Calculated properties

rev-vdW-DF2 predicts that Rh(MeCp)(chd) adsorbed on Rh(100) (chd: 1,3-cyclohexadiene) (remark: this method missed its lab check on binding energies; an adsorbed state has a lower form, perhaps behind a barrier) has a ΔG of adsorption at 200 °C and a pressure of 10 Pa, harmonic adsorbate model of -0.47 eV, a ΔG of adsorption at 300 °C and a pressure of 10 Pa, harmonic adsorbate model of -0.20 eV and a ΔG of adsorption at 400 °C and a pressure of 10 Pa, harmonic adsorbate model of 0.07 eV.

r2SCAN+rVV10//rev-vdW-DF2 gives Ru(chd)(CO)3 adsorbed on Ru(10-15) (chd: 1,3-cyclohexadiene) (remark: the same calculation in rev-vdW-DF2 missed its lab check on binding energies; some starts fell apart, so it may be short-lived) a ΔG of adsorption at 200 °C and a pressure of 10 Pa, harmonic adsorbate model of -3.59 eV, a ΔG of adsorption at 300 °C and a pressure of 10 Pa, harmonic adsorbate model of -3.27 eV and a ΔG of adsorption at 400 °C and a pressure of 10 Pa, harmonic adsorbate model of -2.96 eV.

rev-vdW-DF2 gives AlF2I/D0_23-ZrAl3(110) (Al-terminated) (remark: this method missed its lab check on binding energies) a ΔG of adsorption at 200 °C and a pressure of 10 Pa, harmonic adsorbate model of -1.06 eV, a ΔG of adsorption at 300 °C and a pressure of 10 Pa, harmonic adsorbate model of -0.79 eV and a ΔG of adsorption at 400 °C and a pressure of 10 Pa, harmonic adsorbate model of -0.51 eV.

optB88-vdW//rev-vdW-DF2 gives the AlH2(Me-amd) fragment at the Al/Ni-terminated NiAl (110) surface (Me-amd: N,N'-dimethylacetamidinate) (remark: the same calculation in rev-vdW-DF2 missed its lab check on binding energies) a ΔG of adsorption at 400 °C and a pressure of 10 Pa, harmonic adsorbate model of -0.20 eV.

optB88-vdW//rev-vdW-DF2 predicts that SiH3N(C(CH3)(NCH(CH3)2))(CH(CH3)2) on Cu(111) (remark: the same calculation in rev-vdW-DF2 missed its lab check on binding energies; a lower, chelated state may have been missed) has a ΔG of adsorption at 200 °C and a pressure of 10 Pa, harmonic adsorbate model of 0.57 eV, a ΔG of adsorption at 300 °C and a pressure of 10 Pa, harmonic adsorbate model of 0.88 eV and a ΔG of adsorption at 400 °C and a pressure of 10 Pa, harmonic adsorbate model of 1.19 eV.

r2SCAN+rVV10//rev-vdW-DF2 predicts that CH3C(CH2)OH adsorbed on Pt(111) (remark: the same calculation in rev-vdW-DF2 missed its lab check on binding energies) has a ΔG of adsorption at 200 °C and a pressure of 10 Pa, harmonic adsorbate model of -0.46 eV, a ΔG of adsorption at 300 °C and a pressure of 10 Pa, harmonic adsorbate model of -0.19 eV and a ΔG of adsorption at 400 °C and a pressure of 10 Pa, harmonic adsorbate model of 0.09 eV.

r2SCAN+rVV10//rev-vdW-DF2 gives Ni(CH2CHCH2)Cp adsorbed on Ni/Si-terminated NiSi(010) (axes b < a < c) (remark: the same calculation in rev-vdW-DF2 missed its lab check on binding energies) a ΔG of adsorption at 200 °C and a pressure of 10 Pa, harmonic adsorbate model of -1.63 eV, a ΔG of adsorption at 300 °C and a pressure of 10 Pa, harmonic adsorbate model of -1.32 eV and a ΔG of adsorption at 400 °C and a pressure of 10 Pa, harmonic adsorbate model of -1.02 eV.

r2SCAN+rVV10//rev-vdW-DF2 predicts that Hf/N-terminated HfN(100) with adsorbed CH3Cl (remark: the same calculation in rev-vdW-DF2 missed its lab check on binding energies) has a ΔG of adsorption at 200 °C and a pressure of 10 Pa, harmonic adsorbate model of 0.38 eV, a ΔG of adsorption at 300 °C and a pressure of 10 Pa, harmonic adsorbate model of 0.59 eV and a ΔG of adsorption at 400 °C and a pressure of 10 Pa, harmonic adsorbate model of 0.80 eV.